First-principles data

[r²SCAN] amorphous InGaZnO4, Zn atom (bonded to 5 O; to 6 O without the defect; 3.79 Å from the defect) at an O vacancy (charge +2; the missing O was bonded to 2 Ga and 1 Zn; nearest metals Zn at 1.6 Å, Ga at 2.3 Å, Ga at 2.3 Å, Ga at 2.6 Å and Ga at 3.2 Å) (remark: not checked against measurements; a learned potential made the glass; without the cell's charged background, about 0.2 eV higher per unit of positive charge; with the core hole its sign may differ): Zn 1s binding energy shift without final-state effects, relative to the Zn average in the defect-free film = 0.04 eV, Zn 1s binding energy shift in the initial-state approximation, relative to the same atom without the defect = 0.53 eV